Calculated properties

CaMg2N2 [P-3m1]; DFT (r2SCAN); rigidity modulus 82 GPa; E-modulus 198 GPa
rock-salt CdO(100) on a trigonal SiO₂(011̄1) substrate; r2SCAN+rVV10; work of separation W_sep 1.34 J m⁻²; shortest nearest-neighbor distance across the interface 1.61 Å; dipole potential step across the interface -1.57 eV
trigonal PtSe₂(0001) on a trigonal MgO₂H₂(0001) substrate; r2SCAN+rVV10; shortest nearest-neighbor distance across the interface 2.44 Å; dipole potential step across the interface 0.445 eV
Y6C2N [C2/m]; r2SCAN+rVV10; heat of formation -0.72 eV/atom
Cmcm V2B3(010) on Pnma SrHfO3(010); r2SCAN+rVV10 with HSE06 band edges (remark: this method failed a lab check: a barrier's change between two metals on one substrate); ΦBn 2.49 eV; ΦBp 3.25 eV
P63/mmc Ti3Al(0001) on F-43m BAs(111)A, fit 3; r2SCAN+rVV10 (remark: this method failed a lab check: work of separation); work of separation W_sep 3.60 J m⁻²
HfTa3Ni3Al5 [Cm]; DFT (r2SCAN) (remark: the magnetic order is undecided); largest atom-resolved magnetic moment 0.20 Bohr magnetons; net magnetization 0.00 T; abs((N_↑ − N_↓)/(N_↑ + N_↓)) at EF 0.00 %; energy advantage of parallel spin alignment over the best alternative arrangement -1 meV per magnetic atom
P63/mmc YSF(0001) on Pnma SnSe(100); r2SCAN+rVV10 with HSE06 band edges; Ev(YSF) - Ev(SnSe) -1.28 eV; Ec(YSF) - Ec(SnSe) 1.27 eV
diamond-cubic Ge [Fd-3m]; hybrid DFT (HSE06); computed lowest direct bandgap 0.77 eV; computed electronic band gap Eg with SOC included 0.66 eV
rock-salt KF(100)/δ-ZnCl₂(100) heterostructure; r2SCAN+rVV10 with HSE06 band edges; Ev(KF) - Ev(ZnCl₂) -1.18 eV; Ec(KF) - Ec(ZnCl₂) 1.65 eV
fcc Pt(100) on a rock-salt MgO(100) substrate; r2SCAN+rVV10; shortest nearest-neighbor distance across the interface 2.16 Å; dipole potential step across the interface 1.92 eV
Ba on ZnS(001); DFT (r2SCAN); areal energy density of the interface -4.11 J m⁻²
film of monoclinic Ni₃Sn₄(100) on cubic ZnS(100); r2SCAN+rVV10 with HSE06 band edges (remark: this method failed a lab check: a barrier's change between two metals on one substrate); ΦBn 1.54 eV; ΦBp 1.86 eV
trigonal SrMg₂Sb₂(0001) on an orthorhombic SrCaGe(001) substrate; r2SCAN+rVV10; work of separation W_sep 1.19 J m⁻²; shortest nearest-neighbor distance across the interface 2.52 Å; dipole potential step across the interface 0.796 eV
α-Al(100) on a cubic BaNbO₃(100) substrate; r2SCAN+rVV10; work of separation W_sep 1.78 J m⁻²; shortest nearest-neighbor distance across the interface 2.04 Å; contact potential difference (CPD) 1.98 eV
AlₓGa₁₋ₓN (x = 0.625)/InₓGa₁₋ₓN (x = 0.0625) heterojunction, coherently strained to (0001)-oriented Al₀.₆₂₅Ga₀.₃₇₅N; HSE06 + spin-orbit coupling (remark: this method failed a lab check: barrier for holes); Ev(Al₀.₆₂₅Ga₀.₃₇₅N) - Ev(In₀.₀₆₂₅Ga₀.₉₃₇₅N) -0.640 eV